compound, symmetry, system, functional, remark, result
amorphous SiO2 on an amorphous InGaZnO4 substrate, -, O atom (bonded to 1 O at 1.45 Å and 2 Ga at 2.00 to 2.15 Å; 3.5 Å from the defect's centre; 5.2 Å into the amorphous InGaZnO4 from the interface) at a Ga vacancy with added 2 H (charge +1; 2.1 Å into the amorphous InGaZnO4 from the interface) in a stack, HSE06 ΔSCF, atoms' shifts narrowly missed their lab check; one small model of the interface; includes a wider rearrangement of the stack; an unsure alignment; atoms move off their sites, oxygen 1s binding energy minus its average over the interior of the amorphous InGaZnO4 lacking the defect 2.93 eV
ZB indium phosphide, -, "Os_In, most stable configuration of each charge state", r2SCAN, -, "relaxation volume in charge state 0 -16.2 Å3; min. slope of formation energy vs. (001) biaxial tensile strain across orientational variants of the defect, charge 0 31 meV/%; biaxial strain coefficient of the defect formation energy ((001) plane, tensile positive), highest value over all orientations, charge state 0 78 meV/%; strain derivative of the defect formation energy for uniaxial stress along [110] (tensile strain positive), charge state 0, minimum over defect orientations -10 meV/%; strain derivative of the defect formation energy for uniaxial stress along [110] (tensile strain positive), charge state 0, maximum over defect orientations 42 meV/%"
monoclinic Hf0.5Zr0.5O2 (P21/c) alloyed with Ti at 12.5% of the metal sites, -, "coherent with the (001) plane of the polar phase at +2% biaxial strain, in its own most stable orientation, one SQS supercell (Hf14Zr14Ti4O64)", HSE06 on r²SCAN+rVV10 geometries, not checked against measurements, "HOMO energy relative to the polar Pca2_1 film, anion-aligned 0.11 eV; CBM position referenced to the CBM of the polar Pca21 film, using anion alignment 0.05 eV"
Ge(100)-(2×1):H with one H per dimer atom, -, "etch step (*Ge)2(*GeH)GeCl + HCl(g) → (*Ge)2GeCl2 + *GeH2 (HCl breaking the Ge-Ge dimer bond), 1.28 nm² surface cell", RPBE//r²SCAN+rVV10, r2SCAN+rVV10 missed its lab check on barriers, Ea (from the adsorbed state) 1.68 eV; E(TS) − E(separated reactants) 1.68 eV; energy barrier for the reverse reaction 1.09 eV
a-InGaZnO (In:Ga:Zn = 1:3:2), -, "O atom (of a hydroxyl; neighbours Zn at 1.94 Å (which has 5 O), In at 2.13 Å (4 O); H at 0.977 Å; 0.98 Å from the defect) at interstitial H (charge -1; as a hydroxyl; nearest metals Zn at 2.3 Å, Zn at 2.4 Å, Ga at 2.6 Å, In at 2.6 Å and In at 3.0 Å)", r²SCAN ΔSCF, "a learned potential made the glass; metals trap two of the electrons, and in HSE06 such forms are almost never as stable as charge +1; without the cell's charged background, about 0.2 eV higher per unit of positive charge", core-electron binding energy shift ΔCEBE of O 1s from the O mean in the defect-free film 0.24 eV
"Zr(NMe2)4 adsorbed on fluorinated anatase TiO2(101), with 5.2 terminal F and 5.2 bridging F per nm²", -, associative (non-dissociative) adsorption at 0.86 nm⁻², r²SCAN+rVV10, "the gap nearly closes, so it's sensitive to the cell and method; at best metastable, as a reacted form is lower in r2SCAN+rVV10", "closest bonding distance of adsorbate Zr to surface F 2.20 Å; largest Zr-N bond length change, adsorbed minus free molecule 0.120 Å"
free-standing (111) slab of polar orthorhombic (Pca21) HfO2 with 6 cation layers, -, "c-polarized, +P face with 1 extra OH⁻ and −P face with 1 extra H⁺, doped 2 Al for Hf with 1 O vacancy per 45 Å² cell, dopants at the +P surface", r²SCAN+rVV10, not checked against measurements; includes a lasting rearrangement of the host; sensitive to the arrangement of H; the k-mesh can miss a band edge, surface ionization energy at the positive end of the polarization 6.92 eV; ionisation energy at the polarisation's negative face 6.08 eV; Eea (positively polarised face) 2.41 eV; electron affinity (negative polarization face) 1.56 eV; calculated Eg (counting any surface states) 4.5 eV
bulk crystalline ScF3, Pm-3m, etch reaction ScF3(s) + 3 H2O(g) → Sc(OH)3(g) + 3 HF(g), r²SCAN+rVV10, -, overall reaction energy per atom removed 5.67 eV
"slab model of the tetragonal HfO2 (001) surface (P42/nmc, free-standing, 6 cation layers)", -, "orientation referred to a 3.6 Å × 3.6 Å × 5.2 Å cell, in-plane strain εxx = εyy = -1.5%, uncovered faces", one-shot HSE06 on r²SCAN+rVV10 orbitals and geometries, not checked against measurements; it may have no barrier to the lower form; only metastable, "specific surface energy (mean of both faces, relative to the equally strained crystal) 1.3 J m⁻²; energy difference ΔE relative to the undeformed monoclinic (P21/c) bulk crystal 519.4 meV per cation"
O vacancy plus N close to the interface between Al2O3 and the (0001) face of GaN, -, "interface 2 between GaN (N face, (000-1)) and amorphous Al2O3, 1.1 Å into the Al2O3", r2SCAN, one site in one model; not checked against measurements, "Eb(N) at constant q = +1 (vs. free N atom, Eb > 0 means bound) 5.22 eV"
hexagonal gallium nitride, -, "Ca_Ga-Mn_Ga associate, net magnetization 3 μB (q = 0), 4 μB (q = -1)", DD-r²SCAN, such values missed their lab check, structural relaxation energy of the q = 0 state from the atomic positions of the q = -1 state 0.60 eV; Huang–Rhys factor S for relaxation in charge state 0 from the geometry of charge state -1 10; effective harmonic phonon energy of the q = 0 potential energy curve in the 0/-1 configuration coordinate diagram 53 meV; structural relaxation energy of the q = -1 state from the atomic positions of the q = 0 state 0.71 eV; Huang–Rhys factor S for relaxation in charge state -1 from the geometry of charge state 0 12; effective harmonic phonon energy of the q = -1 potential energy curve in the 0/-1 configuration coordinate diagram 53 meV
OOH adsorbed on the Rh(111) surface precovered with 11.9 × 10^14 O atoms/cm², -, surface cell area 1.01 nm², r²SCAN+rVV10//rev-vdW-DF2, "the same calculation in rev-vdW-DF2 missed its lab check on clean surfaces; the layer rearranges into a higher form than its reference, and a lower one may exist; an adsorbed state may be short-lived; the slab's lower magnetic state isn't used", E_form using H2O gas and H2 gas as references 3.92 eV
amorphous InGaZnO4 cooled from the melt at 270 K/ps, -, "O atom (neighbours Ga at 1.82 Å (which has 4 O), Ga at 1.86 Å (4 O), Zn at 1.98 Å (5 O); 3.28 Å from the defect) at an O vacancy (charge 0; the missing O was bonded to 2 In and 2 Zn; nearest metals In at 1.4 Å, Zn at 2.0 Å, Zn at 2.0 Å, Zn at 3.3 Å and Ga at 3.3 Å)", LAK with a full core hole on r²SCAN geometries, such values missed their lab check; a learned potential made the glass; the structure isn't a minimum in HSE06; includes a lasting rearrangement of the glass, O K-edge absorption onset shift relative to the same atom without the defect 0.14 eV; centre-of-gravity shift of the O K-edge absorption spectrum with respect to the same atom in the defect-free cell 0.23 eV
Mn substituted on the Co sublattice at the Si-terminated CoSi2(111) ‖ Si-terminated 3C-SiC(111) coincidence interface, -, "1 solute per 1.10 nm², 9:13 surface unit cell match, twist angle 13.9°, SiC strain 1.5% and 1.5%", RPBE, "the same calculation in r2SCAN missed its lab check; an idealized interface, with no sites tried inside the SiC", "solute-induced change in the work of separation per solute atom in the Rice-Wang model, solute on the CoSi2 side after fracture (negative = embrittling) 0.11 eV"
otherwise H-terminated 3C-SiC(001)-(2×1) surface, -, "reaction SiH2(g) → SiH2* (addition to dangling bonds; the Si atom bridges the two sites) at the two atoms of one dimer (bare Si and bare Si), 1.52 nm² surface cell", RPBE//r²SCAN+rVV10, not checked against measurements; a structure isn't fully relaxed; other bonds change too; the product isn't quite the equation's, "reaction energy with the separated reactants as the zero of energy, to the product -3.26 eV"
Fe_6 on clean Si(100)-p(2×2) with buckled dimers, -, unreacted with the surface, r²SCAN+rVV10, "this method missed its lab check; an atom lies within the surface; the lowest form lies wholly beneath the top layer; a larger cell may hold a lower, longer shape; the program warned about an electronic state; its magnetic state differs between methods; the flat form isn't level", heaped or upright minus flat-lying energy difference 0.09 eV
reaction Ir(EtCp)(chd)* → Ir(cyclo[C(CHCH3)CHCHCHCH])(chd)* + H* on Ir(211) precovered with 7.7 NH per nm², -, "1.82 nm² cell, chd: 1,3-cyclohexadiene", harmonic transition-state theory on RPBE//rev-vdW-DF2, "may be too fast, as any rise to the separated fragments isn't counted", "log10 γ (reaction probability per gas-phase collision with the surface, no blocking by the layer, 300 °C) -34.7"
reaction Ni(tmeda)Cl* + AlH(CH3)2Cl* → NiH(tmeda)Cl* + Al(CH3)2Cl* on Al-terminated Ni2Al3(10-11), -, tmeda: tetramethylethylenediamine, harmonic transition-state theory on rev-vdW-DF2, "this method missed its lab check on barriers; the barrier may be far too high, as the path may not begin at the reactant's lowest pose", "log10 of the forward rate constant in site⁻¹ s⁻¹ at 200 °C and unit coverages 0.8; log10 of the forward rate constant in site⁻¹ s⁻¹ at 300 °C and unit coverages 2.6; log10 of the forward rate constant in site⁻¹ s⁻¹ at 400 °C and unit coverages 3.8; log10 of the site-normalized backward rate constant in s⁻¹ at unit coverages, 300 °C 3.6"
Ti-site Ge in amorphous TiSi, -, mean value over the sites sampled, PBEsol on r²SCAN geometries, not checked against measurements; a learned potential made the glass, substitutional defect formation energy (bulk Ge and bulk Ti reservoirs) 1.33 eV
α-alumina, -, "Mo_Al, charge 0, spin 3/2, about C3 symmetry, nucleus: O with 3 Al at 1.82 to 1.97 Å and 1 Mo at 2.03 Å, 2.03 Å from the atom with the most spin, mean of 3 alike", HSE06, -, ¹⁷O HFC principal value Aii (lowest in magnitude) -1.59 MHz; ¹⁷O principal hyperfine coupling constant (middle by magnitude) -3.29 MHz; ¹⁷O principal hyperfine coupling constant (largest in magnitude) 3.89 MHz; core-polarisation term of the isotropic ¹⁷O HFCC 2.02 MHz
CH3CHI(ad) on a Ru(0001) slab preloaded with 2.5 acac ligands per nm², -, "1.59 nm² cell, acac: acetylacetonate", RPBE//rev-vdW-DF2, the same calculation in rev-vdW-DF2 missed its lab check on clean surfaces, "formation energy referenced to gas-phase CH4, HI and H2 2.80 eV"
wurtzite GaN doped with 33.3% Lu on the cation sites, -, "(0001) film, +2% epitaxial strain, one Ga32Lu16N48 SQS supercell", r2SCAN, not checked against measurements, unit-cell dimension a 3.432 Å; c-axis lattice constant 5.168 Å
added Mg atom in a-Ni60Nb40, -, "optimized from starting points in the largest free-volume pockets, avg. over sites", r2SCAN, not checked against measurements; a learned potential made the glass, solution energy referenced to bulk Mg 1.14 eV
reaction CuI* → Cu* + I* on Al-terminated θ-CuAl2(001) precovered with 15.7 Al per nm², -, surface cell area 1.46 nm², rev-vdW-DF2, this method missed its lab check on clean surfaces' barriers; the surface itself rearranges; it may split as it lands, transition-state energy relative to the adsorbed reactant 0.03 eV